{"compound": "CCHCHCHC on the Al/Ru-terminated (110) surface of RuAl", "method": "RPBE//rev-vdW-DF2", "remark": "the same calculation in rev-vdW-DF2 missed its lab check", "formation energy w.r.t. CH4(g) + H2(g) [eV]": 6.08}
{"compound": "S on O's site near the interface of amorphous HfO2 on monolayer MoS2", "system": "1.2 Å into the amorphous HfO2 from interface 1, at a site bonded to 3 Hf, Fermi level at the VBM of monolayer MoS2, against orthorhombic S8 and O2 molecules", "method": "HISS", "remark": "one site in one model; not checked against measurements", "formation energy of the 0 charge state [eV]": 2.78}
{"compound": "substitutional nitrogen (N_O) near the interface in an amorphous SiO2-on-InGaZnO4 stack, both layers amorphous", "system": "6.5 Å into the amorphous InGaZnO4 from interface 1, at a site bonded to 1 Ga + 1 In + 1 Zn, Fermi level at the VBM of amorphous InGaZnO4, against N2 molecules and O2 molecules", "method": "r2SCAN", "remark": "one site in one model; includes a wider rearrangement of the stack; not converged with the cell's size; an unsure charge correction; not checked against measurements", "formation energy of the +4 charge state [eV]": -0.63, "formation energy of the +3 charge state [eV]": 1.04}
{"compound": "CH2OH adsorbate on Rh(111) precovered with acetylacetonate (acac) at an areal density of 1.9 nm⁻²", "system": "1.57 nm² cell, acac: acetylacetonate", "method": "rev-vdW-DF2", "remark": "this method missed its lab check on clean surfaces", "ΔE_f (vs. CH4(g), H2O(g), H2(g)) [eV]": 0.81}
{"compound": "substitutional N at the O site near the interface between SiO2 and the polar faces of 4H-SiC", "system": "0.9 Å into the amorphous SiO2 from interface 1, the Si face, (0001), of 4H-SiC against SiO2, at a site bonded to 2 Si, Fermi level at the VBM of 4H-SiC, against N2 molecules and O2 molecules", "method": "HISS", "remark": "one site in one model; its rebonding leaves an atom further out short of a bond; not checked against measurements", "formation energy of the +1 charge state [eV]": 5.30}
{"compound": "adsorbed Al(C2H5) on Al-terminated Ni2Al3(10-11)", "method": "optB88-vdW//rev-vdW-DF2", "remark": "the same calculation in rev-vdW-DF2 missed its lab check", "reaction energy of formation from solid aluminum, gaseous CH4 and gaseous H2 [eV]": 0.54}
{"compound": "substitutional tantalum (Ta_Al) near the interface in an amorphous Al2O3-on-InGa3Zn2O8 stack, both layers amorphous", "system": "0.1 Å into the amorphous InGa3Zn2O8 from interface 1, at a site bonded to 5 O, Fermi level at the VBM of amorphous InGa3Zn2O8, against bcc Ta and fcc Al", "method": "HSE06", "remark": "one site in one model; a hybrid's energy for a metal is a doubtful reference; not checked against measurements", "formation energy of the +2 charge state [eV]": -4.50}
{"compound": "CH3CHI* on Pt(111)", "method": "RPBE//rev-vdW-DF2", "remark": "the same calculation in rev-vdW-DF2 missed its lab check", "ΔE_f (vs. CH4(g), HI(g), H2(g)) [eV]": 1.67}